compound  case  functional  remark  interaction energy at a separation of 1.5 Å [eV]  interaction energy at a separation of 1.6 Å [eV]  interaction energy at a separation of 1.8 Å [eV]  interaction energy at a separation of 2 Å [eV]  interaction energy at a separation of 2.2 Å [eV]
pair of neutral Br and Rh atoms in vacuum  lowest electronic state found, relative to the separated-atom limit  scalar-relativistic ωB97M-V  not checked against measurements  15.05  8.192  0.928  -1.982  -3.101